Calculated properties

## Ga2CdSb2Te (Imm2)
r²SCAN results
net magnetization: 0.00 μB per atom